When ScGaAl2N4 in P3m1 is calculated with LDA (remark: doubtful: it includes the strain energy of another functional's geometry), the enthalpy of formation is -1.45 eV atom⁻¹.
We ran r²SCAN+D3(BJ) on CdClSb in P2_1/m (remark: doubtful: it relaxed to a cell whose proportions differ from the given one's by over 8%) and found that its enthalpy of formation is -0.67 eV atom⁻¹.
When AsClSr2 in R-3m is calculated with r²SCAN, the m_e* is 0.46 m_0.
We ran HSE06 on Cl3Li7O2 in I4/mmm (same cell size and shape as Li7O2Br3) and found that its calculated VBM–CBM gap is 5.93 eV.